formula	symmetry	system	theory	remark	result
wurtzite-derived orthorhombic zinc tin nitride	Pna2₁	(120) surface	r²SCAN	on (120), N next to Sn, H to N	DFT-r2SCAN reaction barrier for NH₃ dissociation from the adsorbed molecular precursor 0.07 eV; transition-state energy ETS for dissociative adsorption of NH₃ (r²SCAN) -1.31 eV; dissociative chemisorption energy of NH₃ with fragments on neighbouring sites at the r²SCAN level -2.03 eV
Ca2LaMg2Si2O8(AsO4)	I41/acd	-	HSE06	-	computed direct band gap 5.04 eV
Fr₂Mo₂O₇	P1̄	-	r²SCAN	-	net spin moment 0.00 μB per atom
Cs₅Ge₃	C2	-	a learned potential, on a structure that the potential relaxed and DFT didn't	-	V_MLIP (MLIP-relaxed geometry, not DFT-relaxed) 55.08 Å3/atom; MLIP formation energy (MLIP-relaxed structure, no DFT relaxation) -0.160 eV atom⁻¹; MLP-predicted formation energy with respect to competing phases for a structure relaxed by the MLP only, without DFT 41 meV/atom
Pd₅Au₄Sn	Cmmm	(151) surface	r²SCAN	-	work function 5.04 eV
TaV₄S₈	Cm	-	HSE06	-	computed electronic band gap 0.95 eV
ThCr2Si2-type BaRu2As2	I4/mmm	-	SCAN	-	volume 21.2 Å3/atom
NbGaGe	Cmcm	(010) surface	r²SCAN	on (010), next to Nb	r2SCAN E_act for surface dissociation of H₂ (gas-phase initial state) 0.19 eV; DFT-r2SCAN reaction barrier for H₂ dissociation from the adsorbed molecular precursor 0.40 eV; transition-state energy ETS for dissociative adsorption of H₂ (r²SCAN) 0.19 eV; dissociative chemisorption energy of H₂ with fragments on neighbouring sites at the r²SCAN level 0.12 eV